Crystal & Symmetry & System & Method & Energy relative to the unstrained cell [meV/atom] & Uniaxial stress, positive in tension [GPa] \\
\hline
CsCdBr3 & P63/mmc & -0.5% uniaxial strain along [0001] & PET-OMAD-S (machine-learned potential) & 0.081 & -0.147 \\